[r2SCAN] Y2NiZn in P4/mmm: volume = 20.8 Å³/atom
[OFR2] Al3In4N4P3 in Imm2 (remark: doubtful: it includes the strain energy of another functional's geometry): energy of formation = -0.37 eV/atom
[HSE06+D3(BJ)] InBi4Se7 in P-3m1, ε_biax = -1% in the (0001) plane (remark: doubtful: the average over energy may be far from the value at the Fermi level itself, and can even change the other way): density of states within about 0.4 eV of the Fermi level = 0.226 states/eV per atom
[MACE-MPA-0 (machine-learned potential)] Ni7Ge in Pmm2: shear modulus (Hill average) = 66.40 GPa, Young's modulus (Hill average) = 178.1 GPa, Poisson's ratio (Hill average) = 0.341, longitudinal speed of sound in a polycrystal = 5.528 km/s, transverse speed of sound in a polycrystal = 2.713 km/s, elastic Debye temperature = 406.3 K